formula  space group  case  observed  theory  work function [eV]
V2Pt3  I4/mmm, tetragonal  (001)-oriented surface  -  DFT (r2SCAN)  4.7
In2Te  P-3m1, trigonal  (01-12)-oriented surface  -  r2SCAN+rVV10  3.8
ZrVMo  Imma, orthorhombic  (031)-oriented surface  -  DFT (r2SCAN)  3.6
PtAg2Se  Cmcm, orthorhombic  (010)-oriented surface  -  RPBE  4.3
ThGe2  Cmmm, orthorhombic  (110)-oriented surface  -  r2SCAN+rVV10  4.4
Zr3O2  R-3c  (0001) surface  -  DFT (r2SCAN)  4.1
MnNiSi  Pnma  (112) surface  -  DFT (r2SCAN)  4.7
cubic Laves phase ZrIr2  -  (311)-oriented surface  -  DFT (r2SCAN)  4.5
LiPd2Tl  I4/mmm, tetragonal  (100)-oriented surface  -  DFT (r2SCAN)  3.8
Hf3Ge  P4_2/n, tetragonal  (310)-oriented surface  -  r2SCAN+rVV10  3.6
Bi5S7  C2/m, monoclinic  (101)-oriented surface  -  r2SCAN+rVV10  4.2
Nb3Tc  P4/mmm, tetragonal  (101)-oriented surface  -  DFT (r2SCAN)  3.7
V2FeB2  P4/mbm, tetragonal  (201)-oriented surface  -  DFT (r2SCAN)  4.7
ordered TiGe0.125Si0.875  P-1, triclinic  (1-11)-oriented surface  -  DFT (r2SCAN)  4.4
Rh7Te10  P-1, triclinic  (10-1)-oriented surface  -  r2SCAN+rVV10  4.8
Zr4SiN2  Cmcm, orthorhombic  (023)-oriented surface  -  DFT (PBEsol)  3.5
Ti3VMo  C2/m, monoclinic  (010)-oriented surface  -  DFT (r2SCAN)  4.3
SrIrP  P2_13, cubic  (110)-oriented surface  -  DFT (r2SCAN)  2.4
Cu  Fm-3m, cubic  (331)-oriented surface  Cu (Fm-3m): work function 4.5 eV (approximate)  DFT (r2SCAN)  4.5
Fe2BeSi  I4/mmm  (100) surface  -  DFT (r2SCAN)  4.8
Ti7Ta8SnC16  P-1  (01-3) surface  -  DFT (r2SCAN)  3.6
TaRu3  Pm-3m  (111) surface  -  DFT (r2SCAN)  4.7
Zr5N2  C2/c  (310) surface  -  DFT (PBEsol)  3.5
NiCu4Al5  C2/m, monoclinic  (20-1)-oriented surface, spin-unpolarized  -  DFT (r2SCAN)  4.5
LiHfAl6  P4/mmm  (001) surface  -  DFT (r2SCAN)  3.9
YAl2  Fd-3m  (100) surface  -  DFT (r2SCAN)  3.2
Ti2Ni3Zn  P6_3/mmc, hexagonal  (11-22)-oriented surface  -  DFT (r2SCAN)  4.3
Ti3Ge  I-4, tetragonal  (110)-oriented surface  -  r2SCAN+rVV10  3.8
HfNb2Mo  F-43m  (110) surface  -  DFT (r2SCAN)  4.4
La2MgRh4Ge3  P-4m2, tetragonal  (112)-oriented surface  -  DFT (r2SCAN)  3.7
tetragonal Fe2B  -  (103)-oriented surface  Fe2B (I4/mcm): work function 3.3 eV  RPBE  4.3
TiTe3  P21/m  (100) surface  -  rev-vdW-DF2  4.9